formula  case  method  longest intra-adsorbate O-C bond length [Å]  max. C-C bond length (adsorbate) [Å]  longest intra-adsorbate C-F bond length [Å]
Al(hfac)I adsorbed on Al/Cu-terminated θ-CuAl2(101)  hfac: hexafluoroacetylacetonate  rev-vdW-DF2  1.45  1.53  1.36